Task: estimate the ωB97M-V//ωB97X-D3(BJ) result for the gas-phase reaction MgF(NH<sub>2</sub>)⁻ → MgF⁻ + NH<sub>2</sub> (remark: not checked against measurements).
Answer: dissociation energy (T = 0 K) 2.48 eV